Calculations on InTe (Pm-3m) with HSE12s (remark: doubtful: the k-mesh, or the interpolation on it, may be too coarse) yield a mean density of states in a window of roughly ±0.2 eV centred on E_F of 0.495 states/eV per atom.
Calculations on SrPdF5 (Immm) with DFT (PBEsol) yield a mean density of states in a window of roughly ±0.2 eV centred on E_F of 0.092 states/eV per atom.
Calculations on HfZr4Zn5 (P4/mmm) (+0.8% uniaxial strain along [100]) with r2SCAN+SOC yield a mean density of states in a window of roughly ±0.2 eV centred on E_F of 0.251 states/eV per atom.
With optPBE-vdW, we obtain for SnS (Pm-3m) a mean density of states in a window of roughly ±0.2 eV centred on E_F of 0.477 states/eV per atom and an average electron speed at the Fermi level of 5.287 10⁵ m/s.
Calculations on BaIrGeO6 (P312) with rSCAN yield a mean density of states in a window of roughly ±0.2 eV centred on E_F of 0.171 states/eV per atom, a spin polarization near the Fermi level of 80.86 % and a highest spin moment of any atom of 1.539 μ_B.
With LAK, we obtain for TiTaRu2Ga4 (P4mm) a mean density of states in a window of roughly ±0.2 eV centred on E_F of 0.611 states/eV per atom.
Calculations on Sc4Zr2Al2SiC (I4/mmm) with MGGAC yield a mean density of states in a window of roughly ±0.2 eV centred on E_F of 0.430 states/eV per atom.
With mBEEF, we obtain for FeCuSi (P63/mmc) (remark: not the ground state) a mean density of states in a window of roughly ±0.2 eV centred on E_F of 0.696 states/eV per atom, a spin polarization near the Fermi level of -55.43 % and a highest spin moment of any atom of 1.987 μ_B.